First-principles data

| formula | symmetry | theory | mean atomic volume [Å³/atom] |
|---|---|---|---|
| Ge3As2Se3 | C2, No. 5 | r²SCAN+rVV10 | 24.9 |
| Y2SbS3 | P-3m1, No. 164 | r²SCAN+rVV10 | 27.1 |
| CaRu2O5 | Pnma, No. 62 | r²SCAN | 11.2 |
| Ca5LaCo6N6 | P2_1/m, No. 11 | r²SCAN | 15.2 |
| BeSnBi2 | P-3m1 | r²SCAN+rVV10 | 29.0 |
| Li2TlBi | Fm-3m, No. 225 | r²SCAN+rVV10 | 22.4 |
| CuCoIn2Se5 | P1 | r²SCAN+rVV10 | 23.6 |
| BaSrHfTiO6 | F-43m | r²SCAN | 13.3 |